With Boltzmann equation in PET-MAD, on a structure that the potential relaxed and DFT didn't, we obtain for KGa5Te8 (I-4m2) (temperature: 300) an avg. phonon linewidth/frequency (300 K, BTE, ML potential) of 11.35 %.
Calculations on Bi2InO6 (bismuth indium oxide) (#136) with r²SCAN yield a square root of the Fermi-surface average of v_F² of 4.42 10⁵ m/s, an a-axis plasma frequency of 2.77 eV, a b-axis plasma energy ħω_p of 2.77 eV and a plasma frequency along the c axis of 2.17 eV.
With r2SCANh, we obtain for PrNdW2N6 (Pc) a low-frequency dielectric constant of 56.8.
Calculations on Ca4TlPb3 (Im-3m) with PBEsol yield an enthalpy of formation of -0.55 eV/atom.
Calculations on GaAl3N4 (gallium aluminum nitride) (#186) (temperature: 300) with r²SCAN yield a κL along c at 300 K (r2SCAN-BTE) of 132.45 W m-1 K-1.
Calculations on the (120) surface of PbSn3O8 (P2) with r2SCAN+rVV10 yield a surface energy σ of 1.69 J/m².
Calculations on As1 Ge1 Te1 (#52) (temperature: 900, bands: hse06, carriers: electrons, doping: 19) with perturbation theory (r2SCAN) yield a high-frequency dielectric constant used as input to AMSET of 8.9.
Calculations on Al1 Ge1 O3 (#162) with G0W0@r2SCAN, with spin-orbit coupling where it matters, averaged at 300 K, over all directions yield an average effective mass of holes in one-shot GW of 0.63 m₀.
With r²SCAN, we obtain for Ge1 Hf1 N4 Nb1 (#20) a cell volume per atom of 11.8 Å^3/atom.
Calculations on LiThSb2 (Pbcm) with optB86b-vdW yield a magnetic moment per atom of 0.00 Bohr magnetons per atom.
Calculations on tin sesquiselenide (Sn2Se3) (#164) with r2SCAN+rVV10 yield an enthalpy of formation of -0.43 eV/atom.
Calculations on MgNiB4 (magnesium nickel boride) (#65) with r²SCAN yield a shear modulus μ of 119 GPa and a Young's modulus of 296 GPa.
With r2SCAN, from the Fermi surface, we obtain for Sn3As2 (R-3m) a r2SCAN mean plasma frequency ωp of 5.07 eV.
Calculations on Mg1 P4 Te1 (#31) with r2SCAN+rVV10 with independent particles and HSE06's gap yield a spread in the absorption edge across light polarizations of 1.32 eV, an electronic contribution to the relative permittivity at the independent-particle level of 11.80, a maximum theoretical power conversion efficiency (PCE) of a solar absorber layer 500 nm thick of 7.1 % and an optical absorption coefficient α at 589 nm of 9.34 per μm.
With HSE06, we obtain for Cl10 Nb2 O1 Te4 (#2) an assured electron density-of-states effective mass (HSE06) of 1.62 m₀ and a HSE06 minimum same-k energy spacing from the lowest conduction band to the next near the conduction band minimum (up to 5 eV) of 0.68 eV.
Calculations on Al1 La1 Li1 O6 Sb1 (#149) with DD-r2SCANH with spin-orbit coupling yield a calculated band gap of 6.89 eV.